{"formula": "rhombohedral In₂Al₅P₂As₅", "sg": "R3m", "xc": "DFT (PBE)", "hole mass (harmonic mean over directions) [m_e]": 0.203}
{"formula": "hexagonal In₂GaAlS₆", "sg": "P6̄m2", "case": "at 3 GPa", "xc": "revPBE+D3(BJ)", "hole mass (harmonic mean over directions) [m_e]": 0.849}
{"formula": "monoclinic ordered Sn₀.₂₅Si₀.₇₅O₂", "sg": "C2", "case": "+2% biaxial strain in the (001) plane, other dimensions held", "xc": "DFT (PBE)", "hole mass (harmonic mean over directions) [m_e]": 2.748, "energy relative to the unstrained cell [meV/atom]": 0.539, "mean in-plane stress, positive in tension [GPa]": 0.546}
{"formula": "monoclinic GaAlO₃", "sg": "Cm", "case": "at 6 GPa", "xc": "DFT (PBEsol)", "remark": "doubtful", "hole mass (harmonic mean over directions) [m_e]": 3.211}
{"formula": "monoclinic Cd₂ZnCl₆", "sg": "C2/m", "xc": "optB86b-vdW", "remark": "doubtful", "hole mass (harmonic mean over directions) [m_e]": 1.957}
{"formula": "hexagonal PbFCl", "sg": "P6₃/mmc", "case": "-1% uniaxial strain along [0001]", "xc": "DFT (PBEsol)", "hole mass (harmonic mean over directions) [m_e]": 0.776, "energy relative to the unstrained cell [meV/atom]": 0.353, "uniaxial stress, positive in tension [GPa]": -0.325}
{"formula": "orthorhombic Ge₂Si", "sg": "Imm2", "xc": "DFT-LDA", "hole mass (harmonic mean over directions) [m_e]": 0.133}
{"formula": "tetragonal LaYAl₂O₆", "sg": "P4/mmm", "case": "+0.75% shear strain between [110] and [001]", "xc": "DFT (PBEsol)", "hole mass (harmonic mean over directions) [m_e]": 0.813}